DFT results

- amorphous InGaZnO4 of low density (4.75 g/cm³), Zn atom (with a share of the trapped electrons; neighbours O at 1.96, 2.05 and 2.05 Å; nearest metal In at 2.70 Å; 3.64 Å from the defect) at interstitial H (charge -1; as a hydroxyl; nearest metals Zn at 2.5 Å, In at 2.9 Å, Ga at 3.3 Å, Ga at 3.4 Å and Zn at 3.6 Å): r²SCAN (remark: such values missed their lab check; a learned potential made the glass; it may ionize in a larger cell; metals trap two of the electrons, and in HSE06 such forms are almost never as stable as charge +1) C_Q (e²qQ/h) of ⁶⁷Zn 27.9 MHz, electric-field-gradient (EFG) asymmetry η 0.32